DFT results

Task: estimate the HSE06 ΔSCF on r2SCAN+rVV10 geometries result for a C atom (in CH2; bonded to 2 H, and to 2 Si of the surface) of reacted CH2 (inserted into a surface Si-Si bond) on Si(100)-(2×1) with every dimer capped by one OH and one H, the OH groups aligned on one side of the row (adsorbed at an areal density of 0.85/nm²) (remark: the surface is metastable, as it has a lower form; other products may be lower).
Answer: C 1s binding energy (referenced to the vacuum level of the adsorbate-free surface, calibrated to one measured line) 288.13 eV

Task: estimate the r2SCAN+rVV10//rev-vdW-DF2 result for the elementary step SiH4* + F* → SiH3* + HF* on HfSi(210) with Si termination (b < c < a setting) (remark: not checked against measurements).
Answer: ΔE_rxn (species adsorbed separately) 1.32 eV

Q: What does DFT-r2SCAN give for an O atom (neighbours Ga at 1.81 Å (which has 4 O), Ga at 1.84 Å (5 O), Zn at 2.06 Å (4 O); 3.53 Å from the defect) at an O vacancy (charge 0; the missing O was bonded to 2 Ga and 1 Zn; nearest metals Ga at 1.4 Å, Ga at 1.6 Å, Zn at 2.4 Å, Ga at 3.1 Å and Ga at 3.3 Å) in a-GaZnO (Ga:Zn = 2:1) (remark: not checked against measurements; a learned potential made the glass; with the core hole its sign may differ)?
A: The initial-state O 1s binding energy relative to the average for oxygen in the defect-free film is -0.53 eV and the initial-state oxygen 1s core-electron binding energy minus that of the same atom without the defect is -0.55 eV.

Task: estimate the HSE06 on r2SCAN+rVV10 geometries result for antipolar Pbca HfO2 co-doped with 3.12% La and 3.12% Y on the cation sublattice and charge-compensated by 1.56% vacancies on the O sublattice (σ = 0, single SQS configuration, Hf30LaYO63) (remark: not checked against measurements).
Answer: calculated bandgap (counting any defect levels) 5.24 eV